First-principles data

ωB97M-V/SMD//B3LYP-D4 run on hydrolysis of the Si–N bond in the SiCN cluster model Si(OH)₃-NHSi(CH₃)₃ by H2O in aqueous solution, 3 further explicit waters, in pure water, associative path (remark: this method missed its lab check) finished: electronic energy change on forming the reactant complex from the isolated reactants = -48.2 kJ/mol, ΔE_elec of TS1 (Si–O formation, 2 H transfers) vs. separated reactants = 20.9 kJ/mol, ΔEel(separated reactants → intermediate adduct) = -50.6 kJ/mol, electronic energy change from the isolated reactants to transition state 2 (Si-N bond dissociation) = -31.0 kJ/mol, electronic energy of the post-reaction complex with respect to the separated reactants = -75.2 kJ/mol
PBEsol run on Ir, iridium-vacancy-assisted migration of iridium-site vanadium, path: the lowest for long-range travel (remark: a rival form or path lies close; this method missed its lab check) finished: migration barrier at a hydrostatic volumetric strain of -1.5% = 2.752 eV, migration barrier at a hydrostatic volumetric strain of +1.5% = 2.537 eV, diffusion barrier with -2% equibiaxial strain applied in the (111) plane (most favourable orientation) = 2.743 eV, diffusion barrier with +2% equibiaxial strain applied in the (111) plane (most favourable orientation) = 2.272 eV, lowest migration barrier over all orientations with uniaxial stress along [100] giving -1% strain = 2.607 eV, lowest migration barrier over all orientations with uniaxial stress along [100] giving +1% strain = 2.494 eV